Computed values

MgZnSSe (space group P3m1), +2.4% biaxial strain in the (0001) plane / PBEsol (remark: without LO-TO splitting) / highest-frequency Γ mode without LO–TO splitting 334 cm-1
trigonal Ta₂Si (space group P-3m1) / MACE-MPA-0 (machine-learned potential) / heat of formation 0.0 eV atom⁻¹ [experiment: Ta2Si (tetragonal, I4/mcm): formation enthalpy = -125.6 kJ/mol, or -0.4339 eV/atom]
Lu2TaNbO8 (space group Immm) / r2SCAN / hole eff. mass (directional harmonic avg.) 2.329 m0
monoclinic PbSiGe₂ (space group P2) / PBE / heat of formation 0.4 eV atom⁻¹
orthorhombic MoTaN₂ (space group Pnnm) / PBE / electronic DOS in a window of about ±0.2 eV centered on the Fermi energy 0.461 states/eV per atom
monoclinic TiNbGe₂Si₂ (space group C2), -1.6% biaxial strain in the (100) plane / PET-MAD-S 1.6 (machine-learned potential) / ΔE vs. the undeformed cell 8.559 meV/atom / half-trace of the in-plane stress tensor (compression negative) -5.809 GPa
trigonal LaYIn₂O₆ (space group P3m1), at 6 GPa / r2SCAN / relative volume variation -3.828 %
YAl3O6 (space group C2/m), -0.75% biaxial strain in the (001) plane / PBE / theoretical bandgap energy 4.5 eV
monoclinic LaScTa₂O₈ (space group Cm), +1% uniaxial strain along [100] / MACE-MPA-0 (machine-learned potential) / volume per atom 14 A^3/atom
rhombohedral Sb (space group R-3m) / PBE (remark: doubtful) / electronic DOS in a window of about ±0.4 eV centered on the Fermi energy 0.179 states/eV per atom
orthorhombic FeRhNiAl (space group Pmmm) / r2SCAN / electronic DOS in a window of about ±0.2 eV centered on the Fermi energy 0.614 states/eV per atom / average electron speed at the Fermi level 3.299 10⁵ m/s / spin polarization ratio near the Fermi energy -64.03 % / maximum local spin moment 3.140 μB
Ti4NbN5 (space group I4/m), -1.5% biaxial strain in the (001) plane / r2SCAN / ε_⊥ (normal to the (001) plane) 0.668 %